DFT results

According to r2SCAN+rVV10, the Zr(0001)/TiSi(110) interface has a film–substrate separation of 1.39 Å. At the HSE level, Ge substituting for In at the TiN(001)/InP(001) interface (1.43×10¹⁴ atoms/cm²) (remark: a nearly equal site gives another shift; the Fermi level reaches a band edge; an idealized interface; the same calculation in r2SCAN failed its lab check on Si and Ge) shows a ΦBn of 0.09 eV and a p-type SBH of 1.26 eV.